Computed values

Compound & Space group & System & Functional & Remark & Surface energy [J m-2] \\
\hline
(110)-oriented H1 Mg1 N1 surface & Ama2, orthorhombic & 8.8 Å thick & mBEEF & - & 1.01 \\
D019 Ti3Sn & P63/mmc & (10-11) surface, 3.4 Å film & HSE06 & doubtful: it includes the strain energy of another functional's geometry & 1.97 \\
HgPbO3 & R-3 & (11-20) surface, 11.6 Å film & PBEsol & - & 0.76 \\
(0001)-oriented Mo5 Ta2 surface & R-3m, rhombohedral & 12.8 Å thick & HSE06 & doubtful: it includes the strain energy of another functional's geometry & 3.23 \\
(11-20)-oriented As1 In1 Te1 Zn1 surface & R3m, rhombohedral & 10.7 Å thick & PBEsol & - & 0.45 \\
(110)-oriented Mo1 Ta4 V1 surface & P4/mmm, tetragonal & 9.0 Å thick & HSE06 & doubtful: it includes the strain energy of another functional's geometry & 2.67 \\
pyrite PdN2 & Pa-3 & (001) surface, 4.8 Å film & HSE06 & doubtful: it includes the strain energy of another functional's geometry & -1.08 \\
LaNi2SnP & P4/nmm & (100) surface, 10.6 Å film & LDA & doubtful: it includes the strain energy of another functional's geometry & 1.35 \\
(10-10)-oriented Hf1 N2 Ta1 surface & P-3m1, trigonal & 10.3 Å thick & LDA & doubtful: it includes the strain energy of another functional's geometry & 0.62 \\
Cs2SnCl6 & P-3m1 & (10-10) surface, 12.5 Å film & r²SCAN+SOC & - & 0.13 \\
(100)-oriented Pt1 Sr1 Zn1 surface & P4/nmm, tetragonal & 6.5 Å thick & rev-vdW-DF2 & doubtful: it includes the strain energy of another functional's geometry & 0.93 \\
Sn2Ge3S2Se3 & Cm & (010) surface, 7.9 Å film & PBEsol & - & 0.28 \\
Rb2CdF2Cl2 & I4/mmm & (100) surface, 9.1 Å film & PBEsol & - & 0.26 \\
(110)-oriented Cr1 Mn1 V4 surface & P4/mmm, tetragonal & 8.1 Å thick & HSE12s & doubtful: it includes the strain energy of another functional's geometry & 3.37 \\
(010)-oriented alpha-HGaO2 surface & - & 5.9 Å thick & HSE06 & - & 1.02 \\
(101)-oriented Pd5 Rh1 surface & P4/mmm, tetragonal & 8.0 Å thick & AM05 & doubtful: it includes the strain energy of another functional's geometry & 2.11 \\
LaIr2Al2 & P4/nmm & (100) surface, 12.8 Å film & PET-OMat-S (machine-learned potential) & - & 1.39 \\
(100)-oriented Mo6 Ti1 surface & Fmmm, orthorhombic & 6.3 Å thick & EAM (force field) & - & 2.34 \\
(10-10)-oriented N3 Ru1 Ta2 surface & P-62m, hexagonal & 13.3 Å thick & PBEsol & - & 3.30 \\
(11-20)-oriented In1 La1 Ni2 surface & R-3m, rhombohedral & 8.8 Å thick & PBEsol & - & 1.27 \\
(101)-oriented Ru3 Si2 W1 surface & P4/mmm, tetragonal & 11.0 Å thick & MS1 & doubtful: it includes the strain energy of another functional's geometry & 3.04 \\
Be3ZnCd2Se3Te3 & P31m & (10-10) surface, 12.2 Å film & revTPSS & doubtful: it includes the strain energy of another functional's geometry & 0.26 \\
MgCdTe2 & Cm & (010) surface, 6.9 Å film & PBEsol & - & 0.34 \\
Sc5Au4In & P4/mmm & (101) surface, 13.2 Å film & HSE06 & doubtful: it includes the strain energy of another functional's geometry & 1.44 \\